Calculated properties

According to DFT-r2SCAN, Zn3TeS2 in Cc, no. 9 has a donor level depth EC − ED (hydrogenic model) of 25.7 meV, an effective Bohr radius of a hydrogenic donor of 29.0 Å and a static permittivity εs in the screened Coulomb potential of a point charge of 9.6.

According to DFT-r2SCAN, layered perovskite Nb2Sr2O7 in Cmc21, no. 36 has a donor level depth EC − ED (hydrogenic model) of 18.4 meV, an effective Bohr radius of a hydrogenic donor of 8.4 Å and a static permittivity εs in the screened Coulomb potential of a point charge of 46.5.

According to r²SCAN+rVV10, Al2SeS2 in Cc, no. 9 has a donor level depth EC − ED (hydrogenic model) of 156.8 meV, an effective Bohr radius of a hydrogenic donor of 5.7 Å and a static permittivity εs in the screened Coulomb potential of a point charge of 8.1.

At the r²SCAN+rVV10 level, Lu2BaSe4 in Pnma, no. 62 shows a donor level depth EC − ED (hydrogenic model) of 42.3 meV, an effective Bohr radius of a hydrogenic donor of 12.1 Å and a static permittivity εs in the screened Coulomb potential of a point charge of 14.0.

At the DFT-r2SCAN level, Mg2SeS in P-4m2, no. 115 shows a donor level depth EC − ED (hydrogenic model) of 101.5 meV, an effective Bohr radius of a hydrogenic donor of 11.0 Å and a static permittivity εs in the screened Coulomb potential of a point charge of 6.5.

At the DFT-r2SCAN level, ZnCd4S5 in I-4, no. 82 shows a donor level depth EC − ED (hydrogenic model) of 29.4 meV, an effective Bohr radius of a hydrogenic donor of 26.9 Å and a static permittivity εs in the screened Coulomb potential of a point charge of 9.0.

At the r²SCAN+rVV10 level, InSbS3 in Pnma shows a donor level depth EC − ED (hydrogenic model) of 18.9 meV, an effective Bohr radius of a hydrogenic donor of 14.7 Å and a static permittivity εs in the screened Coulomb potential of a point charge of 25.4.

At the DFT-r2SCAN level, SnGa4S7 in Pc, no. 7 shows a donor level depth EC − ED (hydrogenic model) of 49.1 meV, an effective Bohr radius of a hydrogenic donor of 11.1 Å and a static permittivity εs in the screened Coulomb potential of a point charge of 13.1.

At the DFT-r2SCAN level, defect chalcopyrite Ga2HgS4 shows a donor level depth EC − ED (hydrogenic model) of 26.3 meV, an effective Bohr radius of a hydrogenic donor of 24.4 Å and a static permittivity εs in the screened Coulomb potential of a point charge of 11.2.

At the r²SCAN+rVV10 level, LiGaSnSe4 in I-4 shows a donor level depth EC − ED (hydrogenic model) of 51.7 meV, an effective Bohr radius of a hydrogenic donor of 15.5 Å and a static permittivity εs in the screened Coulomb potential of a point charge of 9.0.

At the r²SCAN+rVV10 level, InGeS3 in P-31m, no. 162 shows a donor level depth EC − ED (hydrogenic model) of 26.5 meV, an effective Bohr radius of a hydrogenic donor of 25.3 Å and a static permittivity εs in the screened Coulomb potential of a point charge of 10.9.

At the r²SCAN+rVV10 level, Be3ZnSe4 in P-43m, no. 215 shows a donor level depth EC − ED (hydrogenic model) of 104.6 meV, an effective Bohr radius of a hydrogenic donor of 8.4 Å and a static permittivity εs in the screened Coulomb potential of a point charge of 8.1.

At the DFT-r2SCAN level, rock-salt BaO in Fm-3m shows a donor level depth EC − ED (hydrogenic model) of 3.7 meV, an effective Bohr radius of a hydrogenic donor of 33.2 Å and a static permittivity εs in the screened Coulomb potential of a point charge of 59.3.

At the DFT-r2SCAN level, MgGeAs2 in I-42d shows a donor level depth EC − ED (hydrogenic model) of 10.3 meV, an effective Bohr radius of a hydrogenic donor of 57.9 Å and a static permittivity εs in the screened Coulomb potential of a point charge of 12.1.

At the DFT-r2SCAN level, In5Y3S12 in P21/m, no. 11 shows a donor level depth EC − ED (hydrogenic model) of 51.7 meV, an effective Bohr radius of a hydrogenic donor of 7.4 Å and a static permittivity εs in the screened Coulomb potential of a point charge of 18.4.

At the DFT-r2SCAN level, CdAg2SiS4 in Pmn21, no. 31 shows a donor level depth EC − ED (hydrogenic model) of 43.1 meV, an effective Bohr radius of a hydrogenic donor of 19.1 Å and a static permittivity εs in the screened Coulomb potential of a point charge of 8.8.

At the DFT-r2SCAN level, Ca3GeO in Pnma shows a donor level depth EC − ED (hydrogenic model) of 2.8 meV, an effective Bohr radius of a hydrogenic donor of 84.2 Å and a static permittivity εs in the screened Coulomb potential of a point charge of 29.2.

According to DFT-r2SCAN, ZnNa2SiS4 in I-4, no. 82 has a donor level depth EC − ED (hydrogenic model) of 78.8 meV, an effective Bohr radius of a hydrogenic donor of 11.4 Å and a static permittivity εs in the screened Coulomb potential of a point charge of 8.2.

At the r²SCAN+rVV10 level, GaCd2AgSe2S2 in Cm, no. 8 shows a donor level depth EC − ED (hydrogenic model) of 17.6 meV, an effective Bohr radius of a hydrogenic donor of 37.7 Å and a static permittivity εs in the screened Coulomb potential of a point charge of 10.8.

At the DFT-r2SCAN level, GaRb3O3 in C2/m, no. 12 shows a donor level depth EC − ED (hydrogenic model) of 110.0 meV, an effective Bohr radius of a hydrogenic donor of 8.1 Å and a static permittivity εs in the screened Coulomb potential of a point charge of 8.9.

At the DFT-r2SCAN level, Ba2GeAs2 in P21/c, no. 14 shows a donor level depth EC − ED (hydrogenic model) of 41.2 meV, an effective Bohr radius of a hydrogenic donor of 9.9 Å and a static permittivity εs in the screened Coulomb potential of a point charge of 17.1.

At the r²SCAN+rVV10 level, KSbTe2 in R-3m, no. 166 shows a donor level depth EC − ED (hydrogenic model) of 3.0 meV, an effective Bohr radius of a hydrogenic donor of 69.5 Å and a static permittivity εs in the screened Coulomb potential of a point charge of 37.5.

According to DFT-r2SCAN, MgZn4O5 in P3m1 has a donor level depth EC − ED (hydrogenic model) of 63.8 meV, an effective Bohr radius of a hydrogenic donor of 13.4 Å and a static permittivity εs in the screened Coulomb potential of a point charge of 8.3.

According to r²SCAN+rVV10, HgMgSe2 in P-4m2, no. 115 has a donor level depth EC − ED (hydrogenic model) of 10.0 meV, an effective Bohr radius of a hydrogenic donor of 54.5 Å and a static permittivity εs in the screened Coulomb potential of a point charge of 13.3.